Calculated properties

Formula; Space group; Case; Theory; Remark; Result
a-SiO2 (1.4 free OH nm⁻²); -; etch step (*O)3SiF + H2O(g) → (*O)2SiF(OH) + *OH (H2O breaking the Si-O back bond), Si site, starting coordination 1 F (1.58 Å) + 3 O (1.62, 1.64, 1.66 Å), rupture of the 1.66 Å bond, lateral cell area 1.45 nm²; transition-state theory on RPBE//r2SCAN+rVV10; "r2SCAN+rVV10 missed its lab check on barriers; a higher saddle may lie on the way; one patch of a glass that a learned potential made; one site of one small amorphous model; the surface is metastable, as it has a lower form"; "log10 of the forward rate per vacant site (s⁻¹) from the gas at a reactant partial pressure of 1 Torr and 250 °C -4.5; log10 of the forward rate per vacant site (s⁻¹) from the gas at a reactant partial pressure of 1 Torr and 600 °C -1.9"
Bi-substitutional Cl in freestanding ML BiOCl; -; -; dielectric-dependent range-separated hybrid r2SCAN; -; "equilibrium charge state at midgap -2 e; q_max (stable charge states) 2 e; most negative thermodynamically stable charge -2 e"
an O vacancy near the interface of amorphous SiO2 on amorphous InGaZnO4; -; 0.7 Å into the amorphous InGaZnO4 from interface 2, total charge +1, reaction: H in the O vacancy → the vacancy + H on a nearby anion; r2SCAN meta-GGA; "one path at one site in one model; the reactants have a lower arrangement; the products have a lower arrangement; not checked against measurements"; total-energy change from initial to final state 0.34 eV
amorphous InGaZnO4 with a low mass density of 5.24 g cm⁻³; -; O atom (bonded to 2 In and 2 Zn at 1.88 to 2.27 Å), non-defective cell, melt-quench realization 5; HSE06 on r2SCAN geometries; "such values missed their lab check; a learned potential made the glass"; ¹⁷O quadrupolar coupling constant C_Q -0.81 MHz
gas-phase reaction InH3(py) → InH3 + pyridine; -; py: pyridine; PBE0-D3(BJ); this method missed its lab check; "bond strength as the dissociation enthalpy at T = 298 K 80.0 kJ mol⁻¹; entropy of reaction at 298 K and 1 bar 140 J/(mol K)"
amorphous HfO2 with 6.7 OH per nm²; -; "reaction O-[C3H7Cl2Si]* + Hf(NMe2)4 → O-Hf(NMe2)3* + [C3H7Cl2Si]NMe2* (Hf(NMe2)4 = tetrakis(dimethylamido)hafnium) at a full inhibitor layer of trichloro(propyl)silane (bound by Si(nPr)Cl3 + H* → SiC3H7Cl2* + HCl; 2.5 per nm²), less one molecule per cell,, 1.19 nm² cell, gas at 10 Pa"; transition-state theory on rev-vdW-DF2//r2SCAN+rVV10; "not checked against measurements; a higher saddle may lie on the way; an unconfirmed saddle; one patch of a glass that a learned potential made; with estimated vibrations"; log10 of the surface reaction rate constant relative to the adsorbed state, k in s⁻¹, T = 250 °C 3.7
NH2/NH-terminated amorphous Si3N4 (4.3 NH2/nm², 4.3 NH/nm²); -; reaction N-H* + Ge2H6 → N-GeH3* + GeH4, slab cell with a surface area of 1.16 nm²; r2SCAN+rVV10; "its edge-sharing tetrahedra may be unusually reactive; one patch of a glass that a learned potential made; the slab has a lower form"; Ge-N distance of the bond formed in the reaction, in the product geometry 1.81 angstrom
gas-phase dissociative electron attachment e⁻ + Zn(CH2Ph)Cl → ZnCl + CH2Ph⁻; -; -; ωB97M-V//ωB97X-D3(BJ); not checked against measurements; minimum energy thermochemically required for the reaction at 0 K 1.77 eV
polar o-phase (Pca21) Hf0.5Zr0.5O2 (001) layer between two grounded Si-terminated WSi2 (001) contacts; -; 8 cation planes thick, ordered alloy, tetragonal WSi2 strained to fit the film, abrupt single-domain model, polarization counted from cubic fluorite, polarized from bottom to top, with one O moved from the film's outermost layer into the electrode at the bottom interface, one per 53 Å², neutral cell; RPBE on r2SCAN+rVV10 geometries; "not checked against measurements; an unfinished lab check has two electrodes in the wrong order"; energy to transfer that O atom into the electrode 3.53 eV
L12 ZrRh3; Pm-3m; r2SCAN structure; LAK + Boltzmann transport with a constant mean free path; the same calculation in r2SCAN missed its lab check; ordinary low-field Hall coefficient R_H at 295 K (negative for electrons) 1.07 ×10⁻¹⁰ m³/C
amorphous In2O3; -; O atom (bonded to 4 In at 2.11 to 2.36 Å), non-defective cell, melt-quench realization 4; r2SCAN meta-GGA; "such values missed their lab check; a learned potential made the glass"; "¹⁷O quadrupolar coupling constant C_Q -1.86 MHz; EFG asymmetry parameter η 0.32"
transition state for HfCl4 + cyclo[OSiH2OSiH2OSiH2OSiH2] → Hf(OSiH2OSiH2OSiH2OSiH2Cl)Cl3 in the gas phase; -; "singlet path; second reactant: a molecular model of a siloxane ring of four Si; surface modeled: silica"; ωB97X-D3(BJ); another of the model's groups binds in the highest saddle, which may lie too low; "Si···Cl separation in the nascent bond 2.21 angstrom; Mayer bond index for the forming Si-Cl bond 0.86"
otherwise H-covered Si(110); -; band of the antisymmetric Si-H stretch of SiH3 bonded to Si (one mode per cell) at the reacting site after the step Si2H6(g) → Si2H5* + H* (at two bonded surface atoms (bare Si and bare Si)), 1.3 nm² cell; DFT (PBEsol); "not checked against measurements; the product may have lower forms; rough, from few k-points"; integrated IR absorption intensity per cell, summed over both in-plane polarisations 88 km/mol
reaction Si(OH)3-SiH3 + OH⁻ (Si-Si cleavage, aqueous, Si cluster model); -; no further explicit waters, etchant at 1 mol/L, associative path; DLPNO-CCSD(T)/CBS//B3LYP-D4 plus ωB97M-V/SMD solvation; "this method missed its lab check; the change with temperature is unreliable; with so few waters the separated reactants lie too high, so the etchant seems too reactive"; log10 of the per-bond transition state theory rate in s⁻¹ at 80 °C in 1 M etchant 4.2
SF6 adsorbed on bare InP(110); -; coverage 0.68 per nm², reacted: split into SF3 (unbound), 2 × F (on In) and F (on P), 3 S-F bonds opened; RPBE-D3//r2SCAN+rVV10; "the same calculation in r2SCAN+rVV10 missed its lab check; other products may be lower"; energy change on reactive adsorption of the gas-phase molecule (negative if exothermic) -2.80 eV
lutetium-doped wurtzite Ga0.75Sc0.25N (4.17% of cation sites); -; zero pressure, one Ga34Sc12Lu2N48 SQS; DFT (PBEsol); not checked against measurements; k_t^2 8.6 %